DFT results

| compound | symmetry | case | theory | result |
|---|---|---|---|---|
| SnGe | C2/m | at 2 GPa | r2SCAN | maximum distance from Ge to its first-shell neighbors 2.631 Å; volumetric strain -3.349 % |
| ScGe2 | Cmcm | +2.4% uniaxial strain along [001] | r2SCAN | maximum distance from Ge to its first-shell neighbors 3.054 Å; mean strain normal to the load axis -0.630 % |
| monoclinic Ge4 Ta1 V1 | #12 | at 5 GPa | r2SCAN | maximum distance from Ge to its first-shell neighbors 3.413 Å; volumetric strain -3.022 % |
| orthorhombic Ge1 Si2 Sn1 | #42 | +1.5% uniaxial strain along [001] | r2SCAN | maximum distance from Ge to its first-shell neighbors 2.601 Å; mean strain normal to the load axis -0.417 % |